Computed values

Compound, Symmetry, Theory, Heat of formation [eV per atom]
NbSeO4, P1, r2SCAN+rVV10, -1.95
GaO, "Pnma, orthorhombic", r2SCAN+rVV10, -1.73
MgFeGa, C2/m, r2SCAN, -0.13
TcMn₂C, "Pnma, orthorhombic", r2SCAN, 0.01
LaFeAl, "P4/nmm, tetragonal", r2SCAN+rVV10, -0.04
PtAlSi, "F4̄3m, cubic", r2SCAN, -0.80
Al2C, P-3, r2SCAN, -0.11
AlWO₅, "P1̄, triclinic", r2SCAN+rVV10, -2.46
Ca3GeS, Cmcm, r2SCAN+rVV10, -1.30
Mo2O5, C2/c, r2SCAN, -2.07
Cu2AgIn3, P31m, r2SCAN, -0.03
MnFeO₂(OH), "I4₁/a, tetragonal", r2SCAN+U+rVV10, -1.61